1. CdMn2O3 [#12], no spin: GGA-PBEsol mean density of states in a window of roughly ±0.4 eV centred on E_F 1.051 states/eV per atom, energy referenced to the solution from a ferromagnetic initial guess 505.1 meV per Mn atom